Simulation summary

r2SCAN predicts that the Sc-Ni-Cu-Ga compound Sc₄NiCu₂Ga (R3̄m, rhombohedral) has an asymmetry parameter of the electric field gradient at Ga of 0.00, a Ga quadrupolar coupling magnitude of 6.07 MHz and a highest nuclear quadrupole resonance frequency of gallium of 3.04 MHz. r2SCAN gives Sr3LaCd4 (P4/mmm) a saturation magnetization of 0.015 T and a spin polarization at EF of 4 %. r2SCAN predicts that the Hf-Pt-Cu compound HfPtCu (Cmcm, orthorhombic) has a reflectance (λ = 450 nm) of 39 %, a reflectance (λ = 550 nm) of 46 %, a reflectance (λ = 633 nm) of 51 % and a reflectance (λ = 650 nm) of 53 %. r2SCAN predicts that the Sr-Ga-Al compound SrGaAl₃ (I4mm, tetragonal) has a lightness in the CIE L*a*b* color space of 81, a color coordinate a* of 0.00, a CIELAB b* (+ yellow, − blue) of -4 and a CIELAB chroma of 4. r2SCAN predicts that the Sr-Cu-Zn compound SrCuZn₁₁ (C2/m, monoclinic) has a first-neighbor distance r(Cu–Zn) of 2.51 Å, a smallest zinc–zinc separation d_min of 2.51 Å and a first-neighbor distance r(Sr–Zn) of 3.20 Å. r2SCAN gives TiMoB4 (Immm) a Ti 3d projected DOS at the Fermi level (states/eV per Ti atom) of 0.50, a Mo 4d projected DOS at the Fermi level (states/eV per Mo atom) of 0.88 and a B 2p projected DOS at the Fermi level (states/eV per B atom) of 0.089. r²SCAN+rVV10 gives the potassium strontium mercury iodide KSrHgI₅ (C2/c, monoclinic) a K 3p PDOS per atom integrated over occupied states of 6.0, a VBM-referenced center of mass of the occupied K 3p partial DOS of -12.97 eV, a Hg 5d PDOS per atom integrated over occupied states of 10, a VBM-referenced center of mass of the occupied Hg 5d partial DOS of -5.97 eV, an I 5p PDOS per atom integrated over occupied states of 5.6 and a VBM-referenced center of mass of the occupied I 5p partial DOS of -1.16 eV. HSE06 gives Rb2LiAsO4 (Cmc21) a calculated Eg of 5.67 eV.